[PBEsol] Ga3CuAs2Se2 [P-4m2]: frequency of the lowest Γ-point optical mode (negative values denote imaginary frequencies) = 55.28 1/cm
[r²SCAN] rubidium magnesium thallium fluoride RbMgTlF4 [I4mm], (001)-plane biaxial strain: -2.4%: frequency of the lowest Γ-point optical mode (negative values denote imaginary frequencies) = 56.48 1/cm, average high-frequency dielectric constant = 2.674, isotropically averaged refractive index n(λ → ∞) = 1.635, birefringence (n_e − n_o) = -0.066